Si0.5Ge0.5(100), with OH on each dimer's Si and H on its Ge, on alternate sides of the row, reaction O-H* + HfCl4 → O-HfCl3* + HCl, 1.22 nm² cell | r²SCAN+rVV10 (remark: one random arrangement of the alloy) | H-Cl distance at the transition state (a bond that the reaction forms): 1.43 Å | Hf-O distance at the transition state (a bond that the reaction forms): 1.99 Å | O-H distance at the transition state (a bond that the reaction breaks): 1.40 Å | Hf-Cl distance at the transition state (a bond that the reaction breaks): 2.72 Å | lower bound on the transition state's imaginary frequency: 447 cm-1 | zero-point correction to the transition-state energy (relative to the separated reactants): -0.11 eV
amorphous TiO2 with 4.1 OH per nm², carrying the product of O-H* + MoOCl4 → O-MoOCl3* + HCl, reaction MoOCl3* + H2 → MoHOCl2* + HCl, slab cell with a surface area of 1.46 nm² | r²SCAN+rVV10 (remark: an unconfirmed saddle; one patch of a glass that a learned potential made) | H-Cl distance at the transition state (a bond that the reaction forms): 1.54 Å | Mo-H distance at the transition state (a bond that the reaction forms): 1.84 Å | H-H distance at the transition state (a bond that the reaction breaks): 0.99 Å | Ti-Cl distance at the transition state (a bond that the reaction breaks): 2.67 Å | Mo-Cl distance at the transition state (a bond that the reaction breaks): 3.80 Å | lower bound on the transition state's imaginary frequency: 54 cm-1
β-Si3N4(0001) with 6.0 Cl and 6.0 NH per nm², reaction N-H* + HfCl4 → N-HfCl3* + HCl, 1.50 nm² cell | r²SCAN+rVV10 | H-Cl distance at the transition state (a bond that the reaction forms): 1.35 Å | Hf-N distance at the transition state (a bond that the reaction forms): 2.78 Å | N-H distance at the transition state (a bond that the reaction breaks): 1.95 Å | lower bound on the transition state's imaginary frequency: 238 cm-1